{"compound": "Pb3SnO", "space_group": "No. 221", "method": "r²SCAN", "atomic volume [Å³/atom]": 25.7}
{"compound": "NbMo3S2Se6", "space_group": "No. 156", "system": "neutral Mo monovacancy (site 3 of 3), 36 atoms per supercell, pure elements as reference", "method": "rMS-RPBEl", "remark": "doubtful: it includes the strain energy of another functional's geometry", "ΔE_f [eV]": 5.56}